Simulation summary

[SevenNet-l3i5+D3(BJ) (machine-learned potential)] Pb2ZrTiO6 (PZT 50/50) (space group No. 38): volume = 14.0 Å³ per atom
[r2SCAN+rVV10] Pb2BiTaO6 (space group Pmm2): mean electron mass = 0.54 electron masses
[DFT (PBEsol)] LaSe (lanthanum monoselenide) (space group No. 225), on the lattice of LaTe: elastic constant C44 = 17.26 GPa, Poisson's ratio (Hill average) = 0.202, longitudinal speed of sound in a polycrystal = 3.301 km/s, transverse speed of sound in a polycrystal = 2.018 km/s, elastic Debye temperature = 207.6 K [experiment: unstrained LaSe (NaCl type, Fm-3m): Debye temperature = 231 K (calorimetric, from specific heat at helium temperatures)]
[DFT (PBE)] fluorite-type Sn2Pt, -2.4% biaxial strain in the (001) plane: lowest optical phonon at the zone centre (negative if imaginary) = 125.4 cm⁻¹